First-principles data

With rev-vdW-DF2, we obtain for *CHCHCHCHC → *CHCCHCHC + *H over Ru(10-11) (remark: the saddle is mainly another motion than the bond's breaking) a carbon-hydrogen distance in the activated complex (bond being broken) of 1.25 Å, a magnitude of the TS imaginary frequency with the slab atoms held fixed of 58 1/cm, a q_Bader(ads) at the TS of -1.05 e and a zero-point energy contribution to the forward activation barrier of -0.08 eV.